DFT results

the study of adsorption in HSE06+D4 (starting from r2SCAN's structures) run on RuIr2Zn9 (P63/mmc), (0001) surface finished: adsorption energy of C by HSE06+D4 = 4.20 eV, adsorption energy of CH3 by HSE06+D4 = 0.62 eV, adsorption energy of C less that of CH3 by HSE06+D4 = 3.58 eV